- GaPb2O3Br (P4/nmm, No. 129), at 9 GPa: vdW-DF2 theoretical band gap 1.45 eV
- HfSn2GeO6 (R3, No. 146), on the lattice of Sn2HfSiO6: HSE12 theoretical band gap 2.76 eV